Simulation summary

crystal & symmetry & case & theory & remark & result & experiment \\
\hline
trigonal GaAlP2 & P3m1 & neutral Al monovacancy, supercell size: 36 atoms & DFT (PBEsol) & - & average displacement of first-nearest-neighbor atoms away from the defect site -0.146 Å; largest atomic shift in the host crystal 0.149 Å & - \\
Ru2TeSe3 & P21 & - & DFT (PBEsol) & - & formation energy from the elements -0.42 eV atom⁻¹ & - \\
monoclinic Hf3ZrSe8 & C2/m & 2D sheet, thickness 1 layer & rev-vdW-DF2 & - & cleavage energy 0.32 J m⁻² & - \\
Pd & Fm-3m & neutral Pd vacancy, 27-atom cell & DFT (PBE) & - & average displacement of first-nearest-neighbor atoms away from the defect site -0.042 Å; largest atomic shift in the host crystal 0.042 Å & - \\
monoclinic InAlSe2 & Cm & - & PBE+D3(BJ) & - & a-axis lattice constant 11.37 Å; b lattice parameter 3.941 Å; unit-cell edge length c 13.63 Å & - \\
Hg2AsI & R3m & - & PET-OMAD-S (machine-learned potential) & - & V/N 33.2 Å³ per atom & - \\
tetragonal PaIr3 & P4/mmm & neutral antisite Ir on the Pa sublattice, +2.4% biaxial strain in the (001) plane, 32-atom supercell & DFT (PBEsol) & - & N(E) within ~0.4 eV of EF 0.758 states/eV per atom & - \\
Hf2Cd & I4/mmm & (001) surface, 20.6 Å film & DFT (PBE) & - & N(E) within ~0.2 eV of EF 1.022 states/eV per atom & - \\
monoclinic SiGe & Cm & neutral Ge monovacancy (site 3 of 5), 30-atom cell, Si-rich growth conditions & MACE-MPA-0 (machine-learned potential) & - & E_form 2.54 eV & - \\
rhombohedral Hf4N3(11-20) & R3m & 4.8-Å-thick slab & DFT (PBE) & - & γ_surf 2.32 J m⁻² & - \\
orthorhombic WMo(010) & Cmmm & 4.5-Å-thick slab & DFT (PBE) & - & γ_surf 2.93 J m⁻² & - \\
Sb4TeS5 & - & 2D sheet & DFT-LDA & - & average nearest-neighbor distance ⟨dNN⟩ 2.573 Å; z_max − z_min of the atomic positions 5.231 Å; a-axis lattice constant 3.860 Å; b lattice parameter 10.38 Å; average bond length from Te to its 3 closest atoms 3.060 Å; average bond length from S to its 3 closest atoms 2.664 Å & - \\
orthorhombic W3Mo & Cmmm & Zr on the W site (site 4 of 4), 16.7% Zr doping & DFT (PBEsol) & - & a-axis lattice constant 3.168 Å; b lattice parameter 4.527 Å; unit-cell edge length c 18.01 Å; average of the 8 shortest interatomic distances from the doping site 2.826 Å; relative change in volume per atom 3.264 % & - \\
VPtNi & Imm2 & - & r2SCAN meta-GGA & - & N(E) within ~0.4 eV of EF 0.799 states/eV per atom & - \\
B20 PtAl(110) & P213 & 10.4-Å-thick slab & DFT (PBEsol) & doubtful: it includes the strain energy of another functional's geometry & γ_surf 1.99 J m⁻² & - \\
2H-cadmium iodide & - & 2D sheet, thickness 1 layer & DFT-LDA & - & valence band maximum below the vacuum level 6.35 eV & - \\
tetragonal Mg8LaPr3 & P-4m2 & - & DFT (PBE) & - & formation energy from the elements -0.11 eV atom⁻¹ & - \\
trigonal Ta2CN & P3m1 & O on the N site, doped with 11.1% oxygen and biaxially strained by -3% in the (0001) plane & DFT (PBE) & - & a-axis lattice constant 3.166 Å; unit-cell edge length c 6.085 Å; average of the 4 shortest interatomic distances from the doping site 2.144 Å; relative change in volume per atom 0.247 % & - \\
defect chalcopyrite HgGa2Se4 & I-4 & - & DFT (PBEsol) & - & a-axis lattice constant 5.737 Å; unit-cell edge length c 10.85 Å & a = 5.715, c = 10.78 Å (defect chalcopyrite, 298 K) \\
CdMn3Te4 & P-3m1 & - & DFT (PBE) & not the ground state & N(E) within ~0.2 eV of EF 0.568 states/eV per atom; spin polarisation of the electronic states near the Fermi level 17.99 %; modulus of rigidity (Hill average) 13.97 GPa; modulus of elasticity (Hill average) 38.29 GPa; single-crystal elastic constant C11 73.47 GPa; single-crystal elastic constant C12 40.69 GPa & - \\
TaVMoO8 & - & 2D sheet & HSE06 hybrid DFT & - & calculated band gap Eg 2.73 eV & - \\
rhombohedral AlTaCSi & R3m & - & r2SCAN meta-GGA & - & V/N 13.1 Å³ per atom & - \\
TiS2 & I-42d & (110) surface, 5.7 Å film & DFT (PBE) & - & calculated band gap Eg 1.03 eV & bulk TiS2 (P-3m1): band gap 0.2 eV (approximate, degenerate semiconductor) \\
rhombohedral ScZnInO4(11-20) & R3m & 8.6-Å-thick slab & SevenNet-l3i5+D3(BJ) (machine-learned potential) & - & γ_surf 1.26 J m⁻² & - \\
marcasite-type ruthenium diantimonide & Pnnm & Cu on the Ru site, sublattice concentration 1/8 & DFT (PBEsol) & doubtful: it includes the strain energy of another functional's geometry & ΔE_sub 1.18 eV & - \\
HfZrTi2O8 & Cmm2 & neutral Ti vacancy (site 1 of 2), 24-atom cell, from the pure elements & DFT (PBE) & - & E_form 14.77 eV & - \\
trigonal In2GaAs3(11-20) & P3m1 & 8.4-Å-thick slab & r2SCAN meta-GGA & doubtful: it includes the strain energy of another functional's geometry & γ_surf 0.55 J m⁻² & - \\
aluminum nitride(11-20) & - & 9.3-Å-thick slab & HSE06 hybrid DFT & - & EA 2.46 eV & AlN (P63mc): electron affinity 1.9 eV \\
rhombohedral ScIn2GaO6 & R3 & - & SevenNet-0 (machine-learned potential) & - & single-crystal elastic constant C44 57.36 GPa; maximum zone-centre vibrational frequency of the computational cell 588.6 cm^-1; mixing enthalpy with respect to R3 ScIn3O6 and R3 ScGa3O6 16.99 meV per atom; Poisson's ratio from the Hill-averaged bulk and shear moduli 0.339; polycrystalline longitudinal sound velocity 6.331 km/s; transverse sound velocity vt of the polycrystalline aggregate 3.127 km/s & - \\
orthorhombic WMoSe4 & Pmmn & 2D sheet, thickness 1 layer & optB88-vdW & - & formation energy from the elements -0.52 eV atom⁻¹ & - \\
Pt3TeS3Se2 & Cm & neutral S-on-Se antisite (site 1 of 2), 27-atom cell, from the pure elements & PBE+D3(BJ) & - & E_form -0.07 eV & - \\
Al5As4Sb & R3m & - & r2SCAN meta-GGA & doubtful: it includes the strain energy of another functional's geometry & formation energy from the elements -0.53 eV atom⁻¹ & - \\